triclinic AgAuGaInSeTe₃ (No. 1) was studied in DFT (r2SCAN), where its bulk modulus K equals 36 GPa.
Within r2SCAN linear response, Monte Carlo, tetragonal Ag₄Mn (No. 87) (transition: Curie) is found to have a linear-response Curie temperature TC of 400 K.
orthorhombic CaH₆Ru₂ (No. 62) was studied in hybrid DFT (HSE06), where its theoretical minimum direct energy gap equals 1.77 eV and its density equals 5.64 g cm⁻³.
Within strained cells' levels (r2SCAN, without spin-orbit coupling), rhombohedral NiO₃Zn (No. 148) (temperature: 600, bands: hse06, carriers: electrons, doping: 21) is found to have a conduction-band deformation potential of 3.1 eV.
Within DFT (r2SCAN), tetragonal Al₂GeTe(110) (No. 122) is found to have a surface energy γ of 0.68 J m-2.
Within r2SCAN+rVV10, TlHg3Cd3SnAs3Se12 (R3) (temperature: 300) is found to have a 4ph scattering rate Γ_4ph normalised by the total rate for heat-carrying modes at room temperature (BTE with r2SCAN force constants) of 24.8 % and a phonon mean free path at 50% cumulative lattice thermal conductivity at room temperature (BTE, r2SCAN) of 3.8 nm.
monoclinic AlNbO₅Sr (No. 15) was studied in hybrid DFT (HSE06), where its theoretical minimum direct energy gap equals 4.83 eV and its theoretical band gap with SOC equals 4.72 eV.
Within DFT (r2SCAN), Sc3Ti4N7 (R3) is found to have a bulk modulus K of 256 GPa.
rhombohedral Ge₂PbSnTe₄ (No. 160) was studied in hybrid DFT (HSE06), where its theoretical minimum direct energy gap equals 1.04 eV, its density equals 6.65 g cm⁻³ and its E_compound − E_competing phases equals 39 meV/atom.
Within Eliashberg theory (on r2SCAN's linear response, with PBEsol's spin-orbit correction), Ti2WSi6 (C222) is found to have a Sommerfeld coefficient γ (r2SCAN, SOC-corrected where applicable) of 6.79 mJ/(mol K²), a r2SCAN superconducting critical temperature from the anisotropic Eliashberg equations with any spin–orbit coupling (SOC) correction applied of 0.0 K, a total EPC strength of 0.24, a superconducting transition temperature from isotropic Eliashberg theory of 0.0 K, a product λ⟨ω²⟩ of EPC constant and mean square phonon frequency in r2SCAN, with any SOC correction of 278 meV² and a logarithmic average phonon frequency ω_log in r2SCAN, including any spin-orbit correction of 29.3 meV.
Within r2SCAN+rVV10, orthorhombic GeLiMg₄Pd₄Sb₃ (No. 25) is found to have a density of 6.53 g cm⁻³, an E_compound − E_competing phases of 83 meV/atom, a cohesive energy of the solid of 3.57 eV per atom and an electronic density of states at the Fermi level N(EF) of 0.29 per eV per atom.
Within DD-r2SCANH with spin-orbit coupling, orthorhombic AlAsBeTe (No. 31) is found to have a theoretical bandgap energy of 2.39 eV.